Formula & Symmetry & System & Theory & Remark & Result \\
\hline
amorphous Si3N4 bearing 4.3 NH2 groups and 4.3 NH groups per square nanometer & - & surface N atom (bonded to 2 H and Si, and to Hf of the adsorbate; 0.1 Å above the adsorbate-free surface's top heavy atom) beside intact adsorbed HfCl4, adsorbed at a surface density of 0.86 × 10¹⁴ per cm² & HSE06 ΔSCF on r²SCAN+rVV10 geometries & its lab check passed, but had no case like this; one small patch, and a learned potential made the glass; the surface is metastable, as it has a lower form & N 1s XPS binding energy referred to the vacuum level of the surface before adsorption and calibrated to a single measured peak 403.45 eV; ΔBE(N 1s) vs. the substrate peak 2.37 eV \\
monoclinic ZrO2, space group P21/c, doped with dysprosium (18.8% of cation sites) and containing 4.69% compensating oxygen vacancies & - & relaxed lattice parameters and positions (zero stress), one Zr26Dy6O61 SQS, no configurational averaging & r²SCAN+rVV10 & - & effective coordination number of dysprosium 6.6; average length of bonds to Dy 2.291 Å; effective coordination number of zirconium 6.4; average length of bonds to Zr 2.132 Å; effective coordination number of oxygen 3.3; average length of bonds to O 2.153 Å \\
gaseous La(iPr-fmd)2⁺ & - & cation of: bis(N,N'-diisopropylformamidinato)lanthanum & ωB97M-V//ωB97X-D3(BJ) & - & multiplicity of the electronic ground state 1 \\
Pca2₁ ZrO2 with 3.12% Sr on cation sites, compensated by vacancies on 1.56% of O sites & - & (001) layer biaxially strained by +3%, one Zr31SrO63 quasirandom cell, no configurational averaging & LDA & not checked against measurements & theoretical band gap Eg (counting any defect levels) 3.31 eV \\
amorphous WO3 surface bearing 4.1 OH groups per square nanometer, a model of the native oxide on W metal & - & reaction OH* + EtOH → OEt* + H2O (EtOH = ethanol), 1.46 nm² surface unit cell & r²SCAN+rVV10 & one patch of a glass that a learned potential made & Bader atomic charge of the W atom taking part in the reaction, at the transition state 3.07 e; Bader atomic charge of the H atom taking part in the reaction, at the transition state 0.64 e \\
pristine Cu(111) & - & reaction AlMe3 → C3H8Al* + H* (by C-H scission; AlMe3 = trimethylaluminium) at a full inhibitor layer of acetic acid (bound by AcOH → C2H3O2* + ½ H2; 6.7 per nm²), less one molecule per cell,, 1.48 nm² surface unit cell & r²SCAN+rVV10 & the inhibitors move aside, over an unknown barrier & dTS(C–H), reacting atoms 1.81 Å; dTS(H–Cu), reacting atoms 1.59 Å; dTS(C–Cu), reacting atoms 2.06 Å \\
HfZrO4 & Pc & La on Hf's site, polar orthorhombic phase, Hf and Zr in alternate (001) planes, charge +2, spin 3/2, about C1 symmetry, nucleus: La with 8 O at 2.29 to 2.95 Å, part of the defect, 4.66 Å from the atom with the most spin & PBEsol on HSE06 geometries & a lower, rearranged state exists; the defect's images may have set the spin's place; the isotropic part lacks core polarization & ¹³⁹La isotropic hyperfine coupling constant 28.4 MHz; ¹³⁹La dipolar hyperfine term A_dip (A∥ = A_iso + 2A_dip) 14.4 MHz \\
one Mo atom on free-standing monolayer GaSe with one Se vacancy in the upper face & - & - & HSE06+rVV10 on r²SCAN+rVV10 geometries & not checked against measurements; the top is a crossing of two electronic states; a trap on the path costs more to leave; from below, a trap on the path costs more to leave; leaving the opening costs more & penetration barrier from above, relative to the landing site 1.90 eV; activation energy for passing through the sheet from below, starting from the landing site 0.35 eV \\